Calculated properties

At the r2SCAN-D4//ωB97X-D3(BJ) level, the gas-phase dissociative electron attachment e⁻ + Sc(NMe2)3 → Sc(NMe2)2 + NMe2⁻ (remark: not checked against measurements) shows a thermochemical onset at 0 K of 3.09 eV.
At the ωB97M-V//ωB97X-D3(BJ) level, the gas-phase dissociative ionization e⁻ + MnCp(CO)(SMe2) → MnCp(CO)⁺ + Me2S + 2 e⁻ (remark: not checked against measurements) shows a thermochemical onset at 0 K of 6.77 eV.
According to PBE0-D3(BJ)//ωB97X-D3(BJ), the gas-phase dissociative ionization e⁻ + Si(GeH3)(NMe2)3 → Si(GeH3)(NMe2)2 + NMe2⁺ (rearranged) + 2 e⁻ (remark: not checked against measurements) has a thermochemical onset at 0 K of 9.65 eV.
At the CCSD(T)//ωB97X-D3(BJ) level, the gas-phase dissociative ionization e⁻ + TaEtCl4 → TaCl4⁺ + C2H5 + 2 e⁻ (remark: not checked against measurements) shows a thermochemical onset at 0 K of 9.39 eV.
According to PBE0-D3(BJ)//ωB97X-D3(BJ), the gas-phase dissociative electron attachment e⁻ + Cr(CO)5(NCMe) → Cr(CO)5⁻ + MeCN (NCMe: acetonitrile) (remark: not checked against measurements) has a thermochemical onset at 0 K of -0.88 eV.
At the CCSD(T)//ωB97X-D3(BJ) level, the gas-phase ion-pair formation e⁻ + NbMe5 → NbMe4⁺ + CH3⁻ + e⁻ (remark: not checked against measurements) shows a thermochemical onset at 0 K of 8.15 eV.
According to r2SCAN-D4//ωB97X-D3(BJ), the gas-phase dissociative electron attachment e⁻ + S(NEtMe)2 → S(NEtMe) + NEtMe⁻ (remark: not checked against measurements) has a thermochemical onset at 0 K of 1.23 eV.
According to CCSD(T)//ωB97X-D3(BJ), the gas-phase dissociative ionization e⁻ + ScCl2(NMe2) → ScCl(NMe2)⁺ + Cl + 2 e⁻ (remark: not checked against measurements) has a thermochemical onset at 0 K of 11.48 eV.
According to PBE0-D3(BJ)//ωB97X-D3(BJ), the gas-phase dissociative electron attachment e⁻ + Se(NH2)(NEt2) → Se(NEt2) + NH2⁻ (remark: not checked against measurements) has a thermochemical onset at 0 K of 1.58 eV.
At the B2GP-PLYP-D3(BJ)//ωB97X-D3(BJ) level, the gas-phase dissociative electron attachment e⁻ + Hf(CF3)(NMe2)3 → Hf(CF3)(NMe2)2⁻ + NMe2 (remark: not checked against measurements) shows a thermochemical onset at 0 K of 3.96 eV.
At the CCSD(T)//ωB97X-D3(BJ) level, the gas-phase dissociative electron attachment e⁻ + HiPr-fmd → CH3CHNHCHNCH(CH3)2 + CH3⁻ (parent molecule: N,N'-diisopropylformamidine) (remark: not checked against measurements) shows a thermochemical onset at 0 K of 3.45 eV.
At the PBE0-D3(BJ)//ωB97X-D3(BJ) level, the gas-phase dissociative electron attachment e⁻ + BMe2(acac) → BMe(acac) + CH3⁻ (acac: acetylacetonato) (remark: not checked against measurements) shows a thermochemical onset at 0 K of 2.24 eV.
According to PBE0-D3(BJ)//ωB97X-D3(BJ), the gas-phase ion-pair formation e⁻ + W(CO)4(PMe3) → W(CO)3(PMe3)⁻ + CO⁺ + e⁻ (remark: not checked against measurements) has a thermochemical onset at 0 K of 14.75 eV.
At the CCSD(T)//ωB97X-D3(BJ) level, the gas-phase dissociative ionization e⁻ + MoCl3(OEt) → MoCl2(OEt)⁺ + Cl + 2 e⁻ (remark: not checked against measurements) shows a thermochemical onset at 0 K of 11.17 eV.
At the PBE0-D3(BJ)//ωB97X-D3(BJ) level, the gas-phase dissociative ionization e⁻ + Sn(hmds)(OH) → Sn(hmds)⁺ + OH + 2 e⁻ (hmds: bis(trimethylsilyl)amido) (remark: not checked against measurements) shows a thermochemical onset at 0 K of 9.56 eV.
At the PBE0-D3(BJ)//ωB97X-D3(BJ) level, the gas-phase dissociative ionization e⁻ + LaCl2(OSiMe3) → LaCl(OSiMe3) + Cl⁺ + 2 e⁻ (remark: not checked against measurements) shows a thermochemical onset at 0 K of 18.18 eV.